Calculated properties

compound  case  functional  remark  result
zinc-blende SiC (3C, F-43m) with 6.25% Zn substitution on the Si sublattice (3.0×10²¹ dopants/cm³)  neutral dopants arranged periodically, fixed undoped r2SCAN cell, without spin-orbit interaction  TASK on r²SCAN geometries  not checked against measurements; its carriers are neither clearly free nor bound; the valence band edge is ill-defined  calculated average majority-spin in-gap impurity band energy relative to the VBM 0.16 eV; calculated lower edge of the spin-up (majority) impurity band in the bandgap relative to EV -0.12 eV; calculated height of the majority-spin in-gap dopant band top above the VB edge 0.39 eV; occupancy of the majority-spin in-gap impurity band 51 %; Zn-projected weight of the in-gap impurity band (majority spin) 14 %; projection of the spin-up (majority) in-gap impurity band onto the atoms adjacent to Zn 38 %
HfS2, P-3m1 phase, with 2.08% of Hf replaced by V (3.1 × 10^20 cm^-3)  layered bulk, neutral dopants in a periodic supercell, undoped r2SCAN+rVV10 lattice parameters, without SOC  LAK on r²SCAN+rVV10 geometries  not checked against measurements  calculated average majority-spin in-gap impurity band energy relative to the VBM 0.70 eV; calculated lower edge of the spin-up (majority) impurity band in the bandgap relative to EV 0.68 eV; calculated height of the majority-spin in-gap dopant band top above the VB edge 0.73 eV; occupancy of the majority-spin in-gap impurity band 0.0 %; V-projected weight of the in-gap impurity band (majority spin) 80 %; projection of the spin-up (majority) in-gap impurity band onto the atoms adjacent to V 12 %
InGaZnO4:Ce (R3m, 11.1% substitution on the Zn site, [Ce] = 1.4×10²¹ cm⁻³)  crystalline, Ga and Zn in distinct layers, ordered neutral dopants, lattice constants fixed at pristine r2SCAN values, SOC neglected  HSE06 on r²SCAN geometries  not checked against measurements  calculated average majority-spin in-gap impurity band energy relative to the VBM 2.81 eV; calculated lower edge of the spin-up (majority) impurity band in the bandgap relative to EV 2.80 eV; calculated height of the majority-spin in-gap dopant band top above the VB edge 2.81 eV; occupancy of the majority-spin in-gap impurity band 100 %; Ce-projected weight of the in-gap impurity band (majority spin) 98 %; projection of the spin-up (majority) in-gap impurity band onto the atoms adjacent to Ce 0.0 %
F-43m CdTe host with indium incorporated at 6.25% of the cadmium lattice positions (9.0×10²⁰ cm⁻³)  periodic doping, neutral charge state, lattice vectors held at pristine r2SCAN+rVV10 values, SOC off  TASK on r²SCAN geometries  not checked against measurements; its carriers are neither clearly free nor bound  calculated average majority-spin in-gap impurity band energy relative to the VBM 1.80 eV; calculated lower edge of the spin-up (majority) impurity band in the bandgap relative to EV 1.45 eV; calculated height of the majority-spin in-gap dopant band top above the VB edge 1.86 eV; occupancy of the majority-spin in-gap impurity band 99 %; In-projected weight of the in-gap impurity band (majority spin) 27 %; projection of the spin-up (majority) in-gap impurity band onto the atoms adjacent to In 53 %
MgZnO2:Nb (Pmc2₁, No. 26) with Nb substituting for 3.12% of the Mg (6.6×10²⁰ cm⁻³)  ordered alloy, neutral dopants in a periodic supercell, undoped r2SCAN lattice parameters, without SOC  TASK on r²SCAN geometries  not checked against measurements  calculated average majority-spin in-gap impurity band energy relative to the VBM 3.20 eV; calculated lower edge of the spin-up (majority) impurity band in the bandgap relative to EV 3.19 eV; calculated height of the majority-spin in-gap dopant band top above the VB edge 3.21 eV; occupancy of the majority-spin in-gap impurity band 100 %; Nb-projected weight of the in-gap impurity band (majority spin) 80 %; projection of the spin-up (majority) in-gap impurity band onto the atoms adjacent to Nb 14 %
InAlP2 (P-4m2) with Sn on 6.25% of the Al sites (6.8×10²⁰ cm⁻³)  ordered alloy, periodic array of neutral dopants, at the undoped r2SCAN lattice, no spin-orbit coupling  HSE06 on r²SCAN geometries  not checked against measurements  calculated average majority-spin in-gap impurity band energy relative to the VBM 1.95 eV; calculated lower edge of the spin-up (majority) impurity band in the bandgap relative to EV 1.78 eV; calculated height of the majority-spin in-gap dopant band top above the VB edge 2.07 eV; occupancy of the majority-spin in-gap impurity band 100 %; Sn-projected weight of the in-gap impurity band (majority spin) 31 %; projection of the spin-up (majority) in-gap impurity band onto the atoms adjacent to Sn 45 %
Zn-doped 3C-SiC (F-43m, 7.6×10²⁰ cm⁻³, 1.56% of Si sites substituted)  neutral dopants arranged periodically, fixed undoped r2SCAN cell, without spin-orbit interaction  TASK on r²SCAN geometries  not checked against measurements; the valence band edge is ill-defined  calculated average majority-spin in-gap impurity band energy relative to the VBM 0.07 eV; calculated lower edge of the spin-up (majority) impurity band in the bandgap relative to EV 0.00 eV; calculated height of the majority-spin in-gap dopant band top above the VB edge 0.14 eV; occupancy of the majority-spin in-gap impurity band 100 %; Zn-projected weight of the in-gap impurity band (majority spin) 9 %; projection of the spin-up (majority) in-gap impurity band onto the atoms adjacent to Zn 26 %
cubic BN (F-43m) with a 1.56% Zn fraction on the B sublattice (1.3×10²¹ cm⁻³)  neutral dopants arranged periodically, fixed undoped r2SCAN cell, without spin-orbit interaction  r2SCAN  not checked against measurements; its carriers are neither clearly free nor bound; the valence band edge is ill-defined  calculated average majority-spin in-gap impurity band energy relative to the VBM 0.11 eV; calculated lower edge of the spin-up (majority) impurity band in the bandgap relative to EV 0.00 eV; calculated height of the majority-spin in-gap dopant band top above the VB edge 0.24 eV; occupancy of the majority-spin in-gap impurity band 100 %; Zn-projected weight of the in-gap impurity band (majority spin) 14 %; projection of the spin-up (majority) in-gap impurity band onto the atoms adjacent to Zn 31 %
cadmium-doped 4H-SiC (P6_3mc) with [Cd_C] = 7.6×10²⁰ cm⁻³ (1.56% of that sublattice)  r2SCAN cell dimensions of the dopant-free crystal, periodic neutral dopants, h site 4-fold coordinated by Si, local point group 3m, spin-orbit effects excluded  TASK on r²SCAN geometries  not checked against measurements  calculated average majority-spin in-gap impurity band energy relative to the VBM 1.75 eV; calculated lower edge of the spin-up (majority) impurity band in the bandgap relative to EV 1.52 eV; calculated height of the majority-spin in-gap dopant band top above the VB edge 2.04 eV; occupancy of the majority-spin in-gap impurity band 100 %; Cd-projected weight of the in-gap impurity band (majority spin) 30 %; projection of the spin-up (majority) in-gap impurity band onto the atoms adjacent to Cd 27 %
In-doped ZnTe (F-43m, 6.25% of Zn sites substituted, 1.1×10²¹ cm⁻³)  periodic doping, neutral charge state, lattice vectors held at pristine r2SCAN+rVV10 values, SOC off  HSE06 on r²SCAN geometries  not checked against measurements; its carriers are neither clearly free nor bound  calculated average majority-spin in-gap impurity band energy relative to the VBM 1.89 eV; calculated lower edge of the spin-up (majority) impurity band in the bandgap relative to EV 1.55 eV; calculated height of the majority-spin in-gap dopant band top above the VB edge 1.93 eV; occupancy of the majority-spin in-gap impurity band 100 %; In-projected weight of the in-gap impurity band (majority spin) 34 %; projection of the spin-up (majority) in-gap impurity band onto the atoms adjacent to In 50 %
2H-phase MoSe2 (P63/mmc) with 2.08% I-for-Se substitution (dopant concentration 6.7×10²⁰ cm⁻³)  layered bulk, neutral dopants in a periodic supercell, undoped r2SCAN+rVV10 lattice parameters, without SOC  HSE06 on r²SCAN+rVV10 geometries  not checked against measurements; its carriers are neither clearly free nor bound  calculated average majority-spin in-gap impurity band energy relative to the VBM 1.27 eV; calculated lower edge of the spin-up (majority) impurity band in the bandgap relative to EV 1.03 eV; calculated height of the majority-spin in-gap dopant band top above the VB edge 1.34 eV; occupancy of the majority-spin in-gap impurity band 50 %; I-projected weight of the in-gap impurity band (majority spin) 8 %; projection of the spin-up (majority) in-gap impurity band onto the atoms adjacent to I 56 %
Fd-3m Si with [Mn_Si] = 1.5×10²¹ cm⁻³ (3.12% of lattice sites)  neutral dopants arranged periodically, fixed undoped r2SCAN cell, without spin-orbit interaction  TASK on r²SCAN geometries  not checked against measurements; its carriers are neither clearly free nor bound; the valence band edge is ill-defined  calculated average majority-spin in-gap impurity band energy relative to the VBM 0.38 eV; calculated lower edge of the spin-up (majority) impurity band in the bandgap relative to EV 0.04 eV; calculated height of the majority-spin in-gap dopant band top above the VB edge 0.89 eV; occupancy of the majority-spin in-gap impurity band 11 %; Mn-projected weight of the in-gap impurity band (majority spin) 26 %; projection of the spin-up (majority) in-gap impurity band onto the atoms adjacent to Mn 30 %
2H-phase MoTe2 (P63/mmc) with 4.17% Sn-for-Mo substitution (dopant concentration 5.4×10²⁰ cm⁻³)  layered bulk, neutral dopants in a periodic supercell, undoped r2SCAN+rVV10 lattice parameters, without SOC  TASK on r²SCAN+rVV10 geometries  not checked against measurements; the valence band edge is ill-defined  calculated average majority-spin in-gap impurity band energy relative to the VBM 0.75 eV; calculated lower edge of the spin-up (majority) impurity band in the bandgap relative to EV 0.58 eV; calculated height of the majority-spin in-gap dopant band top above the VB edge 0.82 eV; occupancy of the majority-spin in-gap impurity band 0.0 %; Sn-projected weight of the in-gap impurity band (majority spin) 0.0 %; projection of the spin-up (majority) in-gap impurity band onto the atoms adjacent to Sn 2 %
2H-MoTe2 (P63/mmc) with 12.5% of the Mo atoms replaced by Re (1.6×10²¹ cm⁻³)  bulk van der Waals crystal, ordered neutral dopants, lattice fixed at undoped-host r2SCAN+rVV10 values, mm2 (C2v) site, without spin-orbit coupling  LAK on r²SCAN+rVV10 geometries  not checked against measurements; another form is close in energy, and other methods may prefer it  calculated average majority-spin in-gap impurity band energy relative to the VBM 0.43 eV; calculated lower edge of the spin-up (majority) impurity band in the bandgap relative to EV 0.18 eV; calculated height of the majority-spin in-gap dopant band top above the VB edge 0.53 eV; occupancy of the majority-spin in-gap impurity band 100 %; Re-projected weight of the in-gap impurity band (majority spin) 25 %; projection of the spin-up (majority) in-gap impurity band onto the atoms adjacent to Re 14 %
F-43m InP host with tin incorporated at 1.56% of the phosphorus lattice positions (3.1×10²⁰ cm⁻³)  periodic doping, neutral charge state, lattice vectors held at pristine r2SCAN+rVV10 values, SOC off  r2SCAN  not checked against measurements; its carriers are neither clearly free nor bound; the valence band edge is ill-defined  calculated average majority-spin in-gap impurity band energy relative to the VBM 0.11 eV; calculated lower edge of the spin-up (majority) impurity band in the bandgap relative to EV -0.02 eV; calculated height of the majority-spin in-gap dopant band top above the VB edge 0.23 eV; occupancy of the majority-spin in-gap impurity band 90 %; Sn-projected weight of the in-gap impurity band (majority spin) 20 %; projection of the spin-up (majority) in-gap impurity band onto the atoms adjacent to Sn 16 %